1. CoCu [P-6m2], (11-20) surface, 6.2 Å film: DFT (PBE) work function 4.49 eV
2. Zn5S3SeTe [Imm2]: DFT (PBEsol) shear modulus (Hill average) 29.56 GPa, Young's modulus (Hill average) 77.10 GPa, Poisson's ratio (Hill average) 0.304, longitudinal speed of sound in a polycrystal 4.644 km/s, transverse speed of sound in a polycrystal 2.463 km/s
3. K2PdCl4 (potassium palladium chloride) [P4/mmm], Bi(Pd) center, 1 out of 4: DFT (PBEsol) lattice constant a 7.130 Å, lattice constant c 4.003 Å, mean distance from the doped site to its 4 nearest neighbours 2.659 Å, change in volume per atom 1.896 %
4. NaZnH3 [Pm-3m]: DFT (PBE) volume 10.0 Å³/atom
5. InBi2SbTe6, V(Te) (q = 0) center (site 5 of 6) in a sheet, 20-atom supercell, referenced to the pure elements: DFT (PBEsol) defect formation energy 0.98 eV
6. BiSbSeTe2 [Cm], H(i) (q = 0) center, 30-atom supercell: DFT-LDA calculated gap between filled and empty levels 0.000 eV
7. InScCS [P3m1], V(C) (q = 0) center, 36-atom supercell: DFT (PBE) net spin moment of the cell 0.017 μB, largest spin moment on one atom 0.003 μB
8. CuLuNI(11-20) slab [P3m1], t_film = 7.4 Å: PBE+D3(BJ) surface energy 1.00 J/m2